Computed values

Sn4Te3Se (C2); PET-OMat-S (machine-learned potential); minimum optical phonon frequency ω_min at the Γ point (imaginary modes negative): -49.03 cm-1
ordered Mg0.25Hg0.75S0.75Te0.25 (Pmn21); MACE-MPA-0 (machine-learned potential); minimum optical phonon frequency ω_min at the Γ point (imaginary modes negative): 18.78 cm-1
Hf3Al2B4 (R32), +0.8% uniaxial strain along [1-100]; PET-OMAD-S (machine-learned potential); minimum optical phonon frequency ω_min at the Γ point (imaginary modes negative): 108.9 cm-1
ordered ZrSe0.75S1.25 (Cm); GFN1-xTB (tight binding) (remark: doubtful: it relaxed to a cell whose proportions differ from the given one's by over 8%); minimum optical phonon frequency ω_min at the Γ point (imaginary modes negative): 30.31 cm-1
Ag2RbPS4 (I-42m), on the lattice of Na2RbPS4; DFT (PBEsol); minimum optical phonon frequency ω_min at the Γ point (imaginary modes negative): -25.92 cm-1; average ε∞: 5.872; direction-averaged n(0): 2.423; ne − no: -0.197
Sc3NiAl5 intermetallic (P-62m); DFT (PBEsol); minimum optical phonon frequency ω_min at the Γ point (imaginary modes negative): 159.1 cm-1; phonon resistivity ρph perpendicular to c at T = 300 K: 19.61 micro-ohm cm; phonon contribution to the c-axis resistivity at 300 K: 23.67 micro-ohm cm; EPC constant λ: 0.178; mean free path le of conduction electrons at 300 K: 11.08 nm
Heusler TiNi2Ga (Fm-3m); DFT (PBEsol); minimum optical phonon frequency ω_min at the Γ point (imaginary modes negative): 121.2 cm-1
Sr2HfSe4 (I4/mmm); r2SCAN meta-GGA; minimum optical phonon frequency ω_min at the Γ point (imaginary modes negative): -44.04 cm-1
2H-TaS2 (P63/mmc), +3% uniaxial strain along [1-100], other dimensions held; r2SCAN+D3(BJ); minimum optical phonon frequency ω_min at the Γ point (imaginary modes negative): 23.76 cm-1
Ga3TeSe2 (Cm); PET-OMAD-S+D3(BJ) (machine-learned potential); minimum optical phonon frequency ω_min at the Γ point (imaginary modes negative): 44.26 cm-1
TiCu2 (Fd-3m); DFT (PBEsol); minimum optical phonon frequency ω_min at the Γ point (imaginary modes negative): 105.8 cm-1
Ca4PCl5 (C2/m), -2% uniaxial strain along [100]; r2SCAN meta-GGA; minimum optical phonon frequency ω_min at the Γ point (imaginary modes negative): 59.42 cm-1; average ε∞: 3.333; direction-averaged n(0): 1.826
lithium indium telluride LiInTe2 (P-3m1), at 4 GPa; HSE06 hybrid DFT; minimum optical phonon frequency ω_min at the Γ point (imaginary modes negative): 98.30 cm-1
Ag2GaBO4 (I-4), +1.5% biaxial strain in the (001) plane; MACE-MPA-0+D3(BJ) (machine-learned potential); minimum optical phonon frequency ω_min at the Γ point (imaginary modes negative): 65.19 cm-1
ordered Hg0.25Cd0.75O (Pmmm); DFT-LDA; minimum optical phonon frequency ω_min at the Γ point (imaginary modes negative): 75.93 cm-1
sodium thorium arsenide Na2ThAs2 (P-3m1), +1.2% biaxial strain in the (11-20) plane; LC-ωPBE; minimum optical phonon frequency ω_min at the Γ point (imaginary modes negative): 99.99 cm-1